Simulation summary

Within transition-state theory on RPBE, a lone ruthenium atom on copper (100) carrying 25% of a monolayer of nitrogen (remark: not checked against measurements; the added element's arrangement is assumed; the prefactor is assumed, and may be tenfold off) is found to have a rate per path of hopping in the easiest direction (25 °C) of 0.038 s⁻¹, a rate per path of hopping in the easiest direction (100 °C) of 34 s⁻¹, a rate per path of hopping in the easiest direction (250 °C) of 86000 s⁻¹ and a rate per path of hopping in the easiest direction (400 °C) of 7.1e+06 s⁻¹.
Rh_1 on W(110) was studied in transition-state theory on RPBE with r²SCAN+rVV10's prefactor (remark: the same calculation in r2SCAN+rVV10 missed its lab check on barriers), where its rate per path of hopping in the easiest direction (25 °C) equals 3.2 s⁻¹, its rate per path of hopping in the easiest direction (100 °C) equals 720 s⁻¹, its rate per path of hopping in the easiest direction (250 °C) equals 340000 s⁻¹ and its rate per path of hopping in the easiest direction (400 °C) equals 1e+07 s⁻¹.
Within transition-state theory on r²SCAN+rVV10, a single adatom of W on the Mo(110) substrate capped with one pseudomorphic Ta layer (remark: not checked against measurements; the added element's arrangement is assumed) is found to have a rate per path of hopping in the easiest direction (25 °C) of 140 s⁻¹, a rate per path of hopping in the easiest direction (100 °C) of 16000 s⁻¹, a rate per path of hopping in the easiest direction (250 °C) of 3.3e+06 s⁻¹ and a rate per path of hopping in the easiest direction (400 °C) of 6.4e+07 s⁻¹.
a lone copper atom on ruthenium (0001) carrying 25% of a monolayer of carbon was studied in transition-state theory on RPBE with r²SCAN+rVV10's prefactor (remark: not checked against measurements; the added element's arrangement is assumed), where its rate per path of hopping in the easiest direction (25 °C) equals 9.1e+08 s⁻¹, its rate per path of hopping in the easiest direction (100 °C) equals 4.6e+09 s⁻¹, its rate per path of hopping in the easiest direction (250 °C) equals 2.9e+10 s⁻¹ and its rate per path of hopping in the easiest direction (400 °C) equals 8e+10 s⁻¹.
Cu/Ta(110) (single adatom, 1.5% biaxial tensile strain) was studied in transition-state theory on RPBE with r²SCAN+rVV10's prefactor (remark: not checked against measurements), where its rate per path of hopping in the easiest direction (25 °C) equals 1.3e+07 s⁻¹, its rate per path of hopping in the easiest direction (100 °C) equals 1.3e+08 s⁻¹, its rate per path of hopping in the easiest direction (250 °C) equals 1.7e+09 s⁻¹ and its rate per path of hopping in the easiest direction (400 °C) equals 7.3e+09 s⁻¹.